DFT results

Mg3CdZn2O6 [P3m1, No. 156], +0.5% uniaxial strain along [11-20] by PBE -> lattice constant a 3.343 Å, lattice constant c 16.09 Å, density 4.381 g/cm³, mean distance to the nearest neighbour 2.011 Å, shortest distance from Cd to its first shell of neighbours 2.162 Å, longest distance from Cd to its first shell of neighbours 2.266 Å
MgSn5O6 [P4mm, No. 99] by HSE06@PBE -> calculated smallest direct gap 2.012 eV